Computed values

Crystal & System & Theory & Remark & Unit-cell parameter [Å] & Change in the electrostatic potential jump, upper minus lower vacuum [mV] & Switchable 2D polarisation (half the magnitude of the change in vertical dipole per unit area) [pC/m] & Energy barrier to sliding out of AbC AbbA stacking [meV per unit cell] & Area-normalised sliding barrier out of AbC AbbA stacking [meV/Å^2] & Activation energy for interlayer sliding from AbC BccB stacking [meV per unit cell] \\
\hline
bilayer of GaSe-type GaInS2 (S-Ga-In-S from the bottom) on HfSe2 sliding from AbC AbbA to AbC BccB stacking & stacking listed bottom to top, anions in uppercase, layers strained to a common in-plane lattice constant & LDA & not checked against measurements & 3.667 & -37.3 & 0.165 & 32.98 & 2.832 & 5.00 \\